DFT results

| crystal | case | method | remark | work function change upon coating [eV] |
|---|---|---|---|---|
| unmodified aluminum (111) | ordered monolayer of the sulfonic acid C12H26O3S (R-SO3H → RSO3* + ½ H2, R = dodecyl), 3.63 molecules per nm², 1 per cell | r2SCAN+rVV10 on rev-vdW-DF2 geometries | this kind of calculation missed its lab check; such changes were mostly too negative; a thicker slab binds a little more weakly | -1.18 |